Calculated properties

| crystal | symmetry | system | theory | remark | E_f [eV] |
|---|---|---|---|---|---|
| Co2NiCuAl4 | Amm2, No. 38 | neutral Cu_Ni, 32-site supercell, all Δμ = 0 relative to the elemental phases | MACE-MPA-0 (machine-learned potential) | - | 0.9 |
| CdHg5Se2Te4 | Cm | neutral Se interstitial, 36-atom cell, from the pure elements | hybrid DFT (HSE06) | doubtful: it includes the strain energy of another functional's geometry | 1.4 |
| ZnCrPO5 | P-1 | neutral Zn vacancy, 32-atom cell, from the pure elements | DFT (PBEsol) | - | 1.6 |
| MnPdP | P-62m, No. 189 | neutral H_i, 27-site supercell, all Δμ = 0 relative to the elemental phases | DFT (r2SCAN) | doubtful | 0.8 |
| SrAu2Ga2 | P4/nmm | neutral Ga vacancy (5-fold site), 30-atom cell, from the pure elements | PET-OMat-S (machine-learned potential) | - | 0.8 |
| Sc4Pt2PdCu | R-3m, No. 166 | neutral Va_Pd, 32-site supercell, all Δμ = 0 relative to the elemental phases | DFT (r2SCAN) | - | 1.8 |
| CaSnBr4 | C2/m, No. 12 | neutral Ca_i, 36-site supercell, all Δμ = 0 relative to the elemental phases | rVV10 | - | -1.6 |
| HfVS2Se2 | Cm, No. 8 | neutral Hf_i, 36-site supercell, all Δμ = 0 relative to the elemental phases | r²SCAN+D3(BJ) | - | -4.0 |
| Sr5Pb3F | Fmmm, No. 69 | neutral Va_Pb (9-fold site), 36-site supercell, all Δμ = 0 relative to the elemental phases | hybrid DFT (HSE06) | doubtful: it includes the strain energy of another functional's geometry | 0.8 |
| TiPtSi | Pnma, No. 62 | neutral Va_Pt, 24-site supercell, all Δμ = 0 relative to the elemental phases | SevenNet-l3i5 (machine-learned potential) | - | 2.2 |
| NaLuPd6O8 | Pm-3, No. 200 | neutral Pd_i, 32-site supercell, all Δμ = 0 relative to the elemental phases | DFT (LDA) | doubtful: it includes the strain energy of another functional's geometry | 3.3 |
| NaRuBi2O6 | R3, No. 146 | neutral Va_Bi (site 1 of 2), 30-site supercell, all Δμ = 0 relative to the elemental phases | DFT (r2SCAN) | - | 4.3 |